Simulation summary

SrFeCO2 [P4/mmm, tetragonal], under uniaxial strain of -1.5% in the [001] direction by GGA-PBEsol => density of states N(E) averaged over approximately EF ± 0.2 eV 0.343 states/eV per atom, near-EF spin polarization -0.97 %, highest spin magnetic moment among all atomic sites 1.925 Bohr magnetons, energy relative to the unstrained structure 3.472 meV per atom, stress along the uniaxial loading direction (positive for tension) -6.140 GPa
Pt4GeSi [C2/m, monoclinic] by WC => density of states N(E) averaged over approximately EF ± 0.2 eV 0.249 states/eV per atom
NbMo [P2/m, monoclinic] by AM05 => density of states N(E) averaged over approximately EF ± 0.2 eV 0.632 states/eV per atom
WMo3N4 [P2/m, monoclinic], uniaxial ε_[010] = +3%, ε⊥ = 0 by BLYP => density of states N(E) averaged over approximately EF ± 0.2 eV 0.458 states/eV per atom
TiTaCu6 [Pmm2, orthorhombic] by LDA => density of states N(E) averaged over approximately EF ± 0.2 eV 0.492 states/eV per atom
VNbO4 [Cmmm, orthorhombic] by r²SCAN => density of states N(E) averaged over approximately EF ± 0.2 eV 0.406 states/eV per atom, near-EF spin polarization 82.61 %, highest spin magnetic moment among all atomic sites 1.628 Bohr magnetons
B2 TiFe, +3.6% (001) biaxial strain by r²SCAN (remark: doubtful) => density of states N(E) averaged over approximately EF ± 0.2 eV 0.204 states/eV per atom
FeCrGe [P63/mmc, hexagonal] by vdW-DF-cx => density of states N(E) averaged over approximately EF ± 0.2 eV 0.819 states/eV per atom, near-EF spin polarization 21.97 %, highest spin magnetic moment among all atomic sites 2.065 Bohr magnetons
CoNi2Cu [P2/m, monoclinic], -1.2% (010) biaxial strain by LDA => density of states N(E) averaged over approximately EF ± 0.2 eV 1.285 states/eV per atom, average Fermi velocity 2.437 10⁵ m/s, near-EF spin polarization -72.86 %, highest spin magnetic moment among all atomic sites 1.681 Bohr magnetons
PdNiSi2 [Pmn21, orthorhombic], cell parameters taken from PdNiGe2 by GGA-PBEsol => density of states N(E) averaged over approximately EF ± 0.2 eV 0.278 states/eV per atom
AgGaTe2 [R3m], on the lattice of AgAlTe2 by GGA-PBE => density of states N(E) averaged over approximately EF ± 0.2 eV 0.266 states/eV per atom, average Fermi velocity 3.270 10⁵ m/s
CaCuP [P63/mmc, hexagonal] by LDA => density of states N(E) averaged over approximately EF ± 0.2 eV 0.161 states/eV per atom
NbMoSe4 [P-6m2, hexagonal], -2.4% (0001) biaxial strain by r²SCAN+rVV10 => density of states N(E) averaged over approximately EF ± 0.2 eV 0.447 states/eV per atom
MgPtO2 [R-3m, rhombohedral] by GGA-PBE => density of states N(E) averaged over approximately EF ± 0.2 eV 0.917 states/eV per atom, average Fermi velocity 2.616 10⁵ m/s
Fe3CoMnNi [P4mm, tetragonal] by WC (remark: doubtful) => density of states N(E) averaged over approximately EF ± 0.2 eV 1.169 states/eV per atom, near-EF spin polarization 11.81 %, highest spin magnetic moment among all atomic sites 2.165 Bohr magnetons
HfNi2Si2 [I4/mmm], -1% uniaxial strain along [001] by GGA-PBEsol => density of states N(E) averaged over approximately EF ± 0.2 eV 0.498 states/eV per atom, energy relative to the unstrained structure 0.626 meV per atom, stress along the uniaxial loading direction (positive for tension) -1.634 GPa